## Cu₉Al₂Ge (P4/mmm, No. 123), Ge-site Sb (SbGe), on 1 of 4 sublattice sites
r2SCAN+rVV10 results
near-Fermi-level density of states (DOS, window half-width ≈ 0.4 eV): 0.287 states/eV per atom

## MgIrZn₂(1 0 0) (I4̄m2, No. 119), 5.6 Å thick film
DFT-r2SCAN results
computed Eg: 0.00 eV

## NiAgCu₂Al₆ (Cm, No. 8), neutral Ag-on-Al antisite defect (AgAl) (site 3 of 6), 30-site supercell
r2SCAN+rVV10 results
near-Fermi-level density of states (DOS, window half-width ≈ 0.4 eV): 0.210 states/eV per atom

## Hf₃Rh₂NiGa₂Al (Cm, No. 8), neutral N interstitial defect (Nᵢ), 27-atom cell, chemical potentials of the pure elements
PET-OMAD-S (machine-learned potential) results
formation energy E_f: -1.26 eV

## Sc2S3 (P-3m1)
rMS-RPBEl results
remark: doubtful: it includes the strain energy of another functional's geometry
E_f: -1.84 eV/atom
lab value: Sc2S3 (Fddd): formation enthalpy = -1171.5 kJ/mol (298 K)

## GdPdAl, (10-10) film, thickness of about 12 Å, with substitution of the outermost Gd by Lu
DFT-r2SCAN results
near-Fermi-level density of states (DOS, window half-width ≈ 0.2 eV): 0.629 states/eV per atom
spin polarization P close to the Fermi level: 12.32 %
maximum local spin moment: 7.158 Bohr magnetons

## Sc₄ZnC₂Bi(112̄0) (P6̄m2, No. 187), 5.0 Å thick film
DFT-HSE06 results
remark: doubtful: it includes the strain energy of another functional's geometry
specific surface energy: 1.47 J m-2

## RbLiWO₄(1 0 0) (I4̄, No. 82), 11.5 Å thick film
DFT-PBEsol results
conduction band minimum below the vacuum level: 2.13 eV

## MgIn₇La₄Pt₂Li₂ (P1, No. 1)
DFT-r2SCAN results
remark: doubtful: the cell and its end members may not have kept one structure
ΔH_mix relative to Mg₄La₂PtLi (Amm2) and In₄La₂PtLi (Amm2): -12.55 meV atom⁻¹

## MgCdZnSe₂S (C2, No. 5)
DFT-r2SCAN results
remark: doubtful: it includes the strain energy of another functional's geometry
ΔH_mix relative to MgCdZnS₃ (Imm2) and MgCdZnSe₃ (Imm2): 7.233 meV atom⁻¹

## Sc₄InGeC₂ (P6̄m2, No. 187), neutral Ge-on-C antisite defect (GeC), 32-site supercell
DFT (LDA) results
near-Fermi-level density of states (DOS, window half-width ≈ 0.4 eV): 0.536 states/eV per atom

## BaTeS₃(0 0 1) (Pnma, No. 62), 11.0 Å thick film
SG4 results
conduction band minimum below the vacuum level: 2.81 eV

## Zr₃N₂S (P6₃/mmc, No. 194), neutral S vacancy defect (VS), 48-atom cell, chemical potentials of the pure elements
DFT (LDA) results
remark: doubtful: it includes the strain energy of another functional's geometry
formation energy E_f: 4.63 eV

## MgScCo₄B₄ (P4/mmm, No. 123), Mg-site Zn (ZnMg), on 1 of 4 sublattice sites
DFT-PBEsol results
near-Fermi-level density of states (DOS, window half-width ≈ 0.4 eV): 0.414 states/eV per atom

## A15 V₃Pd, Pd-site Mn (Mn_Pd), on 1 of 8 sublattice sites
DFT-PBEsol results
energy of substitution: -0.46 eV

## CaZnAs(0 1 0) (C2/m, No. 12), 4.2 Å thick film
DFT (LDA) results
conduction band minimum below the vacuum level: 3.01 eV

## La3Rh2PtSn3 (P-62m), (10-10) surface, 12.9 Å film
DFT-r2SCAN results
vacuum work function: 2.64 eV

## TiCoSi₄ (R3̄m, No. 166)
SevenNet-l3i5 (machine-learned potential) results
min. optical phonon freq. at Γ (imag. as negative): 155.7 cm⁻¹

## Hf₂TiSe₂Te₄, Te-site As (AsTe) (next to 3 Hf) in a sheet, on 1 of 12 sublattice sites
DFT-PBEsol results
near-Fermi-level density of states (DOS, window half-width ≈ 0.4 eV): 0.301 states/eV per atom

## Ag₂B₂SSe₃ (C2, No. 5)
DFT-PBEsol results
volume: 17.7 Å³ per atom

## La₂IrPt₃Ga₄ (C222, No. 21), Ga-site In (InGa) (site 3 of 3), on 1 of 12 sublattice sites
DFT-r2SCAN results
energy of substitution: 0.94 eV

## TaMo₁₀ (C2/m, No. 12)
DFT-HSE06 results
remark: doubtful: it includes the strain energy of another functional's geometry
E_f: -0.05 eV/atom

## TlCrC₂O₆ (R3̄, No. 148), neutral Cr interstitial (Crᵢ), 30-site supercell
DFT-PBEsol results
remark: doubtful: the cell isn't fully relaxed
total magnetization of the cell: 15 Bohr magnetons
maximum local spin moment: 3.494 Bohr magnetons

## Ru₂CoNi₂Al₅ (P4/mmm, No. 123), Ru-site Fe (FeRu), on 1 of 8 sublattice sites
DFT-PBEsol results
near-Fermi-level density of states (DOS, window half-width ≈ 0.4 eV): 0.521 states/eV per atom
spin polarization P close to the Fermi level: -3.48 %
total magnetization of the cell: 2.426 Bohr magnetons
maximum local spin moment: 0.686 Bohr magnetons

## InGaS₂ (P6₃mc, No. 186), sheet, 1 ML
r2SCAN+D3(BJ) results
mean nearest-neighbour (NN) spacing: 2.429 Å
thickness d from the bottommost to the topmost atom: 4.901 Å
lattice parameter a: 3.711 Å

## Cd₅ZnSe₆ (P1, No. 1), neutral Se vacancy defect (VSe) (site 5 of 6), 24-atom cell, chemical potentials of the pure elements
rSCAN results
remark: doubtful: it includes the strain energy of another functional's geometry
formation energy E_f: 2.92 eV

## RbCuCl3 (I4/mmm), neutral Cl vacancy (6-fold site), 40-atom cell, from the pure elements
DFT-r2SCAN results
formation energy E_f: 0.88 eV

## La₂Pd₄Ge₃Si (P4̄m2, No. 115), Pd-site Ag (AgPd) (site 1 of 3), on 1 of 16 sublattice sites
DFT-PBEsol results
energy of substitution: 0.94 eV

## SnGe₈Si₃ (Pmm2, No. 25), neutral Si vacancy defect (VSi) (site 2 of 3), 24-atom cell, chemical potentials of the pure elements
SOGGA11 results
formation energy E_f: 2.17 eV

## InSb₄Te₇ (P3̄m1, No. 164), neutral In-on-Sb antisite defect (InSb) (site 1 of 2), 36-site supercell
rev-vdW-DF2 results
near-Fermi-level density of states (DOS, window half-width ≈ 0.4 eV): 0.269 states/eV per atom

## MoMnAs (F-43m)
PET-OMat-S (machine-learned potential) results
volume: 15.0 Å³ per atom

## triclinic CuWO₄(1 1 0), 10.3 Å thick film
HISS results
remark: not the ground state
magnetization M: 0.17 Bohr magnetons per atom